Calculated properties

compound; system; functional; remark; result
hydroxylated monoclinic HfO2(001), with 7.6 bridging OH per nm²; Hf atom (bonded to 3 N and 2 C, and to 2 O of the surface) of intact adsorbed HfCp(NMe2)3, coverage 0.95 per nm²; HSE06 ΔSCF on r2SCAN+rVV10 geometries; "not checked against measurements; partly dissociated, with a bond stretched by over 18%; at best metastable, as a reacted form is lower; less sure for a transition metal in a compound"; ΔE_B(Hf 4f7/2) vs. gas-phase CpHf[N(CH3)2]3 (Hf bonded to 3 N and 5 C) 0.33 eV
amorphous Ga2O3 (a-Ga2O3); "O atom (bonded to 3 Ga; 2.98 Å from the defect) at an O vacancy (charge 0; the missing O was bonded to 3 Ga; nearest metals Ga at 1.4 Å, Ga at 1.7 Å, Ga at 2.3 Å, Ga at 3.0 Å and Ga at 3.6 Å)"; r2SCAN; "such values missed their lab check; a learned potential made the glass"; "NQCC C_Q for ¹⁷O 4.39 MHz; quadrupolar asymmetry parameter η_Q 0.10"
bilayer of PtSSe (Se-Pt-S from the bottom) on GaS sliding from AbbA BaC to AbbA CbA stacking; site letters run upward, cations lowercase and anions uppercase, layers constrained to equal in-plane lattice constants; optB86b-vdW; "not checked against measurements; sensitive to the choice of valence shells"; "interlayer binding energy (in AbbA BaC stacking) 19.42 meV/Å²; interlayer sliding barrier out of the AbbA BaC stacking 14.25 meV per unit cell; sliding barrier per area (out of AbbA BaC stacking) 1.264 meV/Å²; sliding barrier out of AbbA CbA stacking 13.62 meV per unit cell; peak interlayer shear stress (out of AbbA BaC stacking) 290 MPa"
an adatom of N on free-standing monolayer 1T-ZrSe2; -; HSE06; "the same atoms are lower as another defect; not checked against measurements"; binding energy of the free neutral atom to the sheet (positive if bound) 1.64 eV